At the PBEsol at r2SCAN's lattice level, O_i–Zr_Si in α-quartz silica (C1-symmetric defect with net charge 0) shows an O-O bond distance at the defect site of 1.536 Å.